Computed values

| formula | theory | Poisson's ratio (Hill average) | longitudinal speed of sound in a polycrystal [km/s] | transverse speed of sound in a polycrystal [km/s] | elastic Debye temperature [K] |
|---|---|---|---|---|---|
| Suzuki phase Na6MnCl8 | PBEsol | 0.255 | 4.175 | 2.394 | 278.1 |